Computed values

Calculations on IrO2 (space group Pa-3) with r²SCAN yield a total magnetic moment per atom of 0.21 μ_B/atom.

With r²SCAN, we obtain for Lu2Ir3Si (space group R-3m) a shear elastic modulus of 88 GPa and a Young's modulus of 229 GPa.